Simulation summary

| Formula | System | Functional | Remark | Result |
|---|---|---|---|---|
| 6-atom ruthenium nucleus on the clean NiAl(110) surface | lowest flat-lying form | r²SCAN+rVV10 | - | minimum Ru–Ru distance within the cluster 2.38 Å; minimum distance to surface Ni atoms 2.42 Å; cluster charge by Bader (QTAIM) partitioning -3.04 e; Σm_Hirshfeld over the cluster atoms (spin only) 0.0 μB; adhesion energy relative to the free cluster frozen in its supported geometry (positive = bound) 15.03 eV |
| a 5-atom Ru cluster on TiN(111), with a full layer of NH in the places of the next N | lowest heaped or upright form | r²SCAN+rVV10 | an idealized termination | minimum Ru–Ru distance within the cluster 2.36 Å; minimum distance to surface N atoms 1.98 Å; cluster charge by Bader (QTAIM) partitioning 0.59 e; Σm_Hirshfeld over the cluster atoms (spin only) 7.1 μB; adhesion energy relative to the free cluster frozen in its supported geometry (positive = bound) 4.84 eV |
| cluster of 6 ruthenium atoms on the otherwise adsorbate-free (110) face of rutile TiO$_{2}$ | lowest heaped or upright form | r²SCAN+rVV10 | depends on the slab's thickness | minimum Ru–Ru distance within the cluster 2.25 Å; minimum distance to surface O atoms 2.10 Å; cluster charge by Bader (QTAIM) partitioning 1.09 e; Σm_Hirshfeld over the cluster atoms (spin only) 1.8 μB; adhesion energy relative to the free cluster frozen in its supported geometry (positive = bound) 7.55 eV |
| supported Ru_3 cluster on hydroxylated α-Al$_{2}$O$_{3}$(0001) at a bridging-OH density of 15.3 nm⁻² | lowest heaped or upright form | r²SCAN+rVV10 | - | minimum Ru–Ru distance within the cluster 2.30 Å; minimum distance to surface O atoms 2.23 Å; cluster charge by Bader (QTAIM) partitioning -0.04 e; Σm_Hirshfeld over the cluster atoms (spin only) 7.7 μB; adhesion energy relative to the free cluster frozen in its supported geometry (positive = bound) 1.93 eV |
| 3-atom Ru cluster on bare β-Mo$_{2}$N(001) | lowest flat-lying form | DFT-PBEsol | - | minimum Ru–Ru distance within the cluster 2.55 Å; minimum distance to surface N atoms 1.92 Å; cluster charge by Bader (QTAIM) partitioning -1.07 e; Σm_Hirshfeld over the cluster atoms (spin only) 0.0 μB; adhesion energy relative to the free cluster frozen in its supported geometry (positive = bound) 12.82 eV |
| 5-atom ruthenium nucleus on α-cristobalite SiO$_{2}$(101) bearing 4.9 single (non-geminal) silanols per nm² | lowest flat-lying form | r²SCAN+rVV10 | may include a change of the surface itself; the program warned about an electronic state | minimum Ru–Ru distance within the cluster 2.21 Å; minimum distance to surface O atoms 2.32 Å; cluster charge by Bader (QTAIM) partitioning 0.07 e; Σm_Hirshfeld over the cluster atoms (spin only) 1.9 μB; adhesion energy relative to the free cluster frozen in its supported geometry (positive = bound) 1.63 eV |
| Ru_2 on bare Si(100)-p(2×2) with tilted (buckled) dimers | lowest form found, including any reaction with the surface | r²SCAN+rVV10 | it reacts with the surface, and a lower structure may well be missing | minimum Ru–Ru distance within the cluster 2.99 Å; minimum distance to surface Si atoms 2.28 Å; Σm_Hirshfeld over the cluster atoms (spin only) 0.0 μB; adhesion energy relative to the free cluster frozen in its supported geometry (positive = bound) 10.00 eV |
| 6-atom ruthenium nucleus on the clean monoclinic HfO$_{2}$($\bar{1}$11) surface | lowest heaped or upright form | r²SCAN+rVV10 | the program warned about an electronic state | minimum Ru–Ru distance within the cluster 2.28 Å; minimum distance to surface O atoms 2.01 Å; cluster charge by Bader (QTAIM) partitioning 0.26 e; Σm_Hirshfeld over the cluster atoms (spin only) 2.0 μB; adhesion energy relative to the free cluster frozen in its supported geometry (positive = bound) 7.17 eV |
| Ru_5/c-TaN(100) (clean surface, distorted cubic substrate) | lowest heaped or upright form | DFT-PBEsol | a soft, vacancy-free slab, unlike the real crystal | minimum Ru–Ru distance within the cluster 2.46 Å; minimum distance to surface N atoms 2.00 Å; cluster charge by Bader (QTAIM) partitioning -0.99 e; Σm_Hirshfeld over the cluster atoms (spin only) 0.0 μB; adhesion energy relative to the free cluster frozen in its supported geometry (positive = bound) 13.33 eV |
| 3-atom ruthenium nucleus on the clean RuAl(110) surface | lowest heaped or upright form | DFT-PBEsol | - | minimum Ru–Ru distance within the cluster 2.27 Å; minimum distance to surface Al atoms 2.41 Å; cluster charge by Bader (QTAIM) partitioning -0.68 e; Σm_Hirshfeld over the cluster atoms (spin only) 1.1 μB; adhesion energy relative to the free cluster frozen in its supported geometry (positive = bound) 8.85 eV |